{"formula": "MgCdZn2O4", "sg": "Amm2", "case": "-1% uniaxial strain along [100]", "xc": "PBE", "longest Zn bond length in the first coordination shell [Å]": 2.071, "mean lateral strain ε_lat [%]": 0.413}
{"formula": "zinc tin trioxide", "sg": "P2/c", "case": "ε_biax = -3% in the (001) plane", "xc": "PBE", "longest Zn bond length in the first coordination shell [Å]": 2.347, "out-of-plane strain ε⊥ for the (001) orientation [%]": 1.992}